First-principles data

| Crystal | System | Functional | Remark | Result |
|---|---|---|---|---|
| dissociation of adsorbed CH3CHC(O)CCHC into adsorbed CH2CHC(O)CCHC and H on Mo(110) | - | optB88-vdW//rev-vdW-DF2 | not checked against measurements | reaction energy (each species adsorbed separately) -0.44 eV |
| surface reaction Ti(CH3)Cl3* + AlH3* → Ti(CH3)Cl2* + AlH3Cl* on the Al-terminated γ-TiAl(110) surface | - | rev-vdW-DF2 | this method puts whole depositions too far uphill; a bond is so stretched that an adsorbate may be little more than its pieces | reaction energy (each species adsorbed separately) -0.12 eV |
| HCO* dissociation to CO* and H* on the Mo/N termination of β-Mo2N(001) | - | RPBE//rev-vdW-DF2 | not checked against measurements | reaction energy (each species adsorbed separately) -0.23 eV |
| Cu (111), bare | reaction Hf(NMe2)4 → C8H23HfN4* + H* (by C-H scission; Hf(NMe2)4 = tetrakis(dimethylamido)hafnium) at a full inhibitor layer of hexafluoroacetylacetone (enol) (bound by Hhfac → C5HO2F6* + ½ H2; 2.7 per nm²), less one molecule per cell,, 1.48 nm² surface unit cell | r2SCAN+rVV10 | not checked against measurements; a product has no bond to the surface, and might desorb; the inhibitors move aside, over an unknown barrier | reaction energy (from the separated reactants to the adsorbed products) -0.86 eV |
| NiAl(110), terrace coverage 1.1 Cl/nm² | etch step *AlCl + *Cl → AlCl2(g) (the Al is an adatom, and takes Cl from the terrace), surface unit cell of 0.92 nm² | RPBE//r2SCAN+rVV10 | not checked against measurements | reaction energy (to the adsorbed products, before desorption) -0.55 eV |
| elementary step Ti(NH2)Br3* → Ti(NH2)Br2* + Br* at the N/Ti-terminated (100) surface of TiN | - | r2SCAN+rVV10//rev-vdW-DF2 | this method puts whole depositions too far uphill | reaction energy (each species adsorbed separately) 0.93 eV |
| elementary step cyclo[CH(SiCl)CHCHCHCH]_ads → Cp_ads + SiCl_ads at the silicon-terminated Mo3Si(110) surface | - | rev-vdW-DF2 | not checked against measurements | reaction energy (each species adsorbed separately) 0.14 eV |
| reaction Ru(cyclo[C(C(CH3)2)CHCHC(CH3)CHCH])(chd)* → Ru(chd)* + cyclo[C(C(CH3)2)CHCHC(CH3)CHCH]* on Ru(0001) | chd: 1,3-cyclohexadiene | optB88-vdW//rev-vdW-DF2 | this method puts whole depositions too far uphill; a bond is so stretched that an adsorbate may be little more than its pieces | reaction energy (each species adsorbed separately) -0.98 eV |
| a-SiO2 with an OH site density of 4.1 sites/nm² | reaction [C7H17NO2Si]H* + Ru(EtCp)2 → [C7H17NO2Si]Ru(EtCp)* + EtCpH (Ru(EtCp)2 = bis(ethylcyclopentadienyl)ruthenium) at a full inhibitor layer of (3-aminopropyl)triethoxysilane (bound by APTES + H* → SiC7H18NO2* + C2H6O; 1.4 per nm²), less one molecule per cell,, 1.45 nm² surface unit cell | optB88-vdW//r2SCAN+rVV10 | not checked against measurements; one patch of a glass that a learned potential made; other bonds change too; the slab has a lower form | reaction energy (from the separated reactants to the adsorbed products) 0.11 eV |
| a-Si3N4 with an areal density of 4.3 per nm² for NH2 and 4.3 per nm² for NH | reaction AcOH → OAc* + H* (by O-H scission, opening one of the surface's Si-N bonds; AcOH = acetic acid), 1.16 nm² surface unit cell | HSE06-D3(BJ)//r2SCAN+rVV10 | not checked against measurements; its edge-sharing tetrahedra may be unusually reactive; one patch of a glass that a learned potential made; the slab has a lower form | reaction energy (from the separated reactants to the adsorbed products) -1.16 eV |
| dissociation step *N2 → 2 *N on the (111) facet of Al3Sc terminated by both Al and Sc | - | rev-vdW-DF2 | not checked against measurements | reaction energy (each species adsorbed separately) -1.49 eV |
| elementary reaction Si3H8* → SiH3SiH2SiH2* + H* on Si-terminated MoSi2(112) (tetragonal phase) at a preadsorbed Si coverage of 16.9 nm⁻² | 1.24 nm² surface supercell | optB88-vdW//rev-vdW-DF2 | not checked against measurements; the surface itself rearranges; the layer rearranges into a lower form than its reference; the layer has a lower arrangement that the search missed | reaction energy (each species adsorbed separately) -1.28 eV |
| iodine transfer from adsorbed SiIN(CH3)2 to the Si-terminated HfSi(210) surface (b < c < a setting) to form adsorbed SiN(CH3)2 | - | optB88-vdW//rev-vdW-DF2 | not checked against measurements | reaction energy (each species adsorbed separately) -0.23 eV |
| dissociation of adsorbed HN(CH3)2 into adsorbed CH3NHCH2 and H on Co(0001) | - | r2SCAN+rVV10//rev-vdW-DF2 | not checked against measurements | reaction energy (each species adsorbed separately) -0.04 eV |
| the reaction Al(acac)(CH3)2* → Al(acac)(CH3)* + CH3* on Rh(111) | acac: acetylacetonate | optB88-vdW//rev-vdW-DF2 | this method puts whole depositions too far uphill; a bond is so stretched that an adsorbate may be little more than its pieces | reaction energy (each species adsorbed separately) -0.35 eV |
| the reaction P2* → 2 P* on Si-terminated NbSi2(10-12) | - | optB88-vdW//rev-vdW-DF2 | not checked against measurements; the surface itself rearranges | reaction energy (each species adsorbed separately) -0.12 eV |
| F-terminated Si(100)-(2×1), one F per dimer atom | etch step (*Ge)2(*GeF)SiF + F2(g) → (*Ge)2SiF2 + *GeF2 (F2 breaking the Si-Ge dimer bond; Ge in place of three of the site's Si neighbours), surface unit cell of 1.18 nm² | rev-vdW-DF2//r2SCAN+rVV10 | not checked against measurements | reaction energy (from the separated reactants to the product) -7.17 eV |
| dissociation of adsorbed Si2H6 into adsorbed SiH3SiH2 and an adsorbed H atom on Si-terminated PtSi(011) (axes b < a < c) | - | rev-vdW-DF2 | not checked against measurements | reaction energy (each species adsorbed separately) -1.40 eV |
| clean Si(001)-(2×1) under +3.0% biaxial strain | reaction Al (second layer) + Si (top layer) → Al (top layer) + Si (second layer) (direct exchange between the top two layers; the two bonded atoms swap places directly, with no adatom or vacancy to help), surface cell area 2.51 nm² | RPBE//r2SCAN+rVV10 | not checked against measurements; a bare dimer is flat rather than buckled in some state; on this stretched face a flat dimer may be lower | reaction energy -0.45 eV |
| a-HfO2 with an OH site density of 6.7 sites/nm² | reaction O-H* + HfCp(NMe2)3 → O-Hf(C5H5)(NMe2)2* + HNMe2 (HfCp(NMe2)3 = (cyclopentadienyl)tris(dimethylamido)hafnium) at a full inhibitor layer of hexanethiol (bound by HexSH + OH* → C6H13S* + H2O; 4.2 per nm²), less one molecule per cell,, 1.19 nm² surface unit cell | HSE06-D3(BJ)//r2SCAN+rVV10 | not checked against measurements; a surface atom is drawn up, over an unknown barrier; one patch of a glass that a learned potential made | reaction energy (from the separated reactants to the adsorbed products) 0.27 eV; reaction energy (from the separated reactants to the separated products) 0.21 eV |
| a-Ta2O5 with an OH site density of 4.7 sites/nm² | reaction MoOF4 → MoOF3* + F*, 1.27 nm² surface unit cell | r2SCAN+rVV10 | not checked against measurements; one patch of a glass that a learned potential made; the slab has a lower form | reaction energy (from the separated reactants to the adsorbed products) -1.33 eV |
| otherwise clean Ge(001)-(2×1) surface | reaction H* + H* → H2(g) (recombinative desorption) at the two atoms of one dimer (Ge-H and Ge-H), surface cell area 2.56 nm² | HSE06-D3(BJ)//r2SCAN+rVV10 | not checked against measurements; other bonds change too; the surface rearranged as it relaxed | reaction energy (to the separated products) 1.20 eV; reaction energy (to the adsorbed products, before desorption) 1.10 eV; desorption energy of the gaseous product 0.10 eV |
| hydroxylated alpha-Al2O3 (0001) surface with 15.3 bridging OH groups per square nanometre | reaction O-H* + O-Zr(NMe2)3* → (O)2Zr(NMe2)2* + HNMe2 (later ligand exchange; following O-H* + Zr(NMe2)4 → O-Zr(NMe2)3* + HNMe2; the grafted Zr is bonded to one O and two OH of the surface), surface cell area 1.37 nm² | RPBE//r2SCAN+rVV10 | not checked against measurements | reaction energy (to the separated products) -0.50 eV; reaction energy (to the separated products, at the best site found) -0.83 eV; reaction energy (to the adsorbed products, before desorption) -0.16 eV; desorption energy of the gaseous product -0.34 eV |
| splitting of CHCHO* into co-products HCO* and CH* on the (111) face of platinum | - | rev-vdW-DF2 | not checked against measurements | reaction energy (each species adsorbed separately) -0.52 eV |
| elementary step SiH3N(CH3)2* → SiH2N(CH3)2* + H* at the Ni/Si-terminated (111) surface of NiSi | - | RPBE//rev-vdW-DF2 | not checked against measurements | reaction energy (each species adsorbed separately) -1.14 eV |
| organosilicate glass (SiCOH) with CH2 as a quarter of its bridges (modelled as Si32C16O48H32) | reaction Si-C + NH3 → Si-NH2 + H-C of one molecule with one Si-C bond, at one 1.87 Å bond picked as typical, with the attacked Si bonded to 2 O and 2 C, and the leaving C to 2 H and 2 Si at angles of 108°, 108° and 120° to the bond | r2SCAN+rVV10 | this method missed its lab check on reaction energies; the glass is a bond-switching model | reaction energy (from the free gas and the empty glass, negative if favourable) 0.34 eV |
| porous OSG low-k dielectric (SiCOH) with Si:CH3 = 3:2 (represented by Si27C18O45H54) | reaction Si-CH3 + HCl → Si-Cl + CH4 of one molecule with one Si-CH3 bond, scission of one 1.84 Å bond chosen for its low-energy product, with 3 O and 1 C around the attacked silicon and 3 H and 1 Si around the leaving carbon, whose other bonds lie 110°, 111° and 111° from it | r2SCAN on r2SCAN+rVV10 geometries | the same calculation in r2SCAN+rVV10 missed its lab check on reaction energies; the glass is a bond-switching model | reaction energy (from the free gas and the empty glass, with the by-product removed to the gas, negative if favourable) -1.10 eV |
| non-crystalline Hf2Si2O5N2 | reaction Hf-O + HF → Hf-F + H-O of one molecule with one Hf-O bond, min. found across such bonds | PBE0-D3(BJ) on r2SCAN+rVV10 geometries | the same calculation in r2SCAN+rVV10 missed its lab check on reaction energies; a learned potential made the glass; the search is unsure in glasses with a metal; the attacked bond doesn't fully break | reaction energy (from the free gas and the empty glass, negative if favourable) -2.46 eV |
| the reaction IrH(PF3)3* → Ir(PF3)3* + H* on Si-terminated IrSi(011) (axes b < a < c) | - | r2SCAN+rVV10//rev-vdW-DF2 | this method puts whole depositions too far uphill | reaction energy (each species adsorbed separately) -0.59 eV |
| dissociation of adsorbed CH3NHCH into adsorbed CH3NHC and H on Ir(111) | - | optB88-vdW//rev-vdW-DF2 | not checked against measurements | reaction energy (each species adsorbed separately) -0.22 eV |
| a-SiN:H with 20 at.% H (Si44N62H26 model) | reaction Si-N + HBr → Si-Br + H-N of one molecule with one Si-N bond, one site picked for a low TS, d(Si–N) = 1.74 Å, CN(attacked Si) = 4 N, CN(leaving N) = 1 H + 2 Si, angles to the bond at N = 115°, 124° | PBE0-D3(BJ) on r2SCAN+rVV10 geometries | the same calculation in r2SCAN+rVV10 missed its lab check on reaction energies; the glass is a bond-switching model; the molecule falls apart with no barrier; the attacked bond doesn't fully break; includes a lasting rearrangement of the glass | reaction energy (from the free gas and the empty glass, negative if favourable) -0.76 eV |
| the reaction HN(CH3)2* → N(CH3)2* + H* on Co/Si-terminated CoSi(100) | - | rev-vdW-DF2 | not checked against measurements | reaction energy (each species adsorbed separately) 0.12 eV |